Calculated properties

Pb2TiSnO6 (space group Pmm2, #25), on the lattice of Ba2TiSnO6 by GGA-PBE (remark: without LO-TO splitting) -> highest phonon wavenumber at q = 0 (without LO–TO splitting) 669 1/cm
HfNiSi (space group F-43m), +2.25% uniaxial strain along [001] by GGA-PBEsol (remark: without LO-TO splitting) -> highest phonon wavenumber at q = 0 (without LO–TO splitting) 313 1/cm